Calculated properties

HSE06 run on t-phase HfO2 (space group P42/nmc) with 12.5 cation% Sn, stress-free, Hf28Sn4O64 SQS supercell, one configuration (remark: not checked against measurements; the tetragonal cell is distorted, and is tetragonal only on average) finished: smallest pseudocubic lattice constant = 5.071 Å, intermediate pseudo-cubic cell parameter = 5.076 Å, length of the longest pseudocubic cell edge = 5.247 Å